DFT results

Q: What does GFN1-xTB (tight binding) give for trigonal C6 Si5 Sn1 (space group P3m1)?
A: The compression modulus is 200 GPa.

Task: estimate the PET-MAD-S 1.6 (machine-learned potential) result for BiGaN2 (space group R-3m).
Answer: compression modulus 181 GPa

Task: estimate the MACE-MPA-0 (machine-learned potential) result for monoclinic Al1 O6 Sc2 Y1 (space group Cm).
Answer: compression modulus 77 GPa

Task: estimate the PET-OMat-S (machine-learned potential) result for rhombohedral ordered Al₀.₆Ga₀.₄Sb₀.₆As₀.₄ (space group R3m).
Answer: compression modulus 52 GPa